{"formula": "initially clean W(110) with 4.7 F atoms added per nm²", "case": "recoil ejection of WF from the surface, outward-normal kick to the whole WF group incl. shared ligands, 10 W-W, 1 W-F and 1 F-W bonds to the surface, W 1.52 Å below the highest atom, 0.85 nm² cell, 0 K, single trajectory at 11.75 eV recoil", "xc": "r2SCAN molecular dynamics", "gain in potential energy (at 16.11 fs) [eV]": 1.21, "gain in potential energy (at 33.52 fs) [eV]": 3.07, "gain in potential energy (at 51.32 fs) [eV]": 4.53, "gain in potential energy (at 74.58 fs) [eV]": 6.17, "gain in potential energy (at 98.11 fs) [eV]": 7.15, "gain in potential energy (at 132.54 fs) [eV]": 8.55}
{"formula": "initially bare TiN(100), then modified (added O: 8.4 per nm²)", "case": "recoil ejection of Ti from the surface, kick along the outward normal to the Ti atom, which has 1 Ti-N and 4 Ti-O bonds to the surface and lies 0.25 Å below the highest atom, 0.71 nm² cell at 0 K, one trajectory after a recoil of 19.31 eV", "xc": "r2SCAN molecular dynamics", "gain in potential energy (at 6.19 fs) [eV]": 1.51, "gain in potential energy (at 12.76 fs) [eV]": 3.73, "gain in potential energy (at 18.77 fs) [eV]": 6.42, "gain in potential energy (at 27.25 fs) [eV]": 9.65, "gain in potential energy (at 37.78 fs) [eV]": 11.60, "gain in potential energy (at 48.25 fs) [eV]": 12.75}
{"formula": "NH2- and NH-containing a-Si3N4 in a rearranged atomic configuration", "case": "one impact of a neutral 25 eV H atom, normal incidence, aimed 0.1 Å from the highest Si atom, on a line passing 0.60 Å from H 0.7 Å above the top and 0.66 Å from N at the top, slab at 0 K, depth measured below the host's highest atom, negative above it", "xc": "r2SCAN molecular dynamics", "remark": "one trajectory, not a mean; a learned potential made the glass", "gain in potential energy (at 22.2 fs) [eV]": 2.98, "gain in potential energy (at 63.2 fs) [eV]": 3.21, "gain in potential energy (at 103.6 fs) [eV]": 2.22}
{"formula": "initially bare Si(100), with buckled dimers (p(2×2)), after adding 10.2 Cl per nm²", "case": "one impact of a neutral 15 eV Ar atom, incident along the normal, on a line that passes 1.55 Å from Cl 0.7 Å below the top and 1.81 Å from Cl 1.9 Å below the top, slab at 0 K, depths below the host's highest atom, negative above it", "xc": "r2SCAN molecular dynamics", "remark": "the total energy wasn't well conserved; one trajectory, not a mean", "gain in potential energy (at 597.7 fs) [eV]": 4.78, "gain in potential energy (at 639.7 fs) [eV]": 4.40}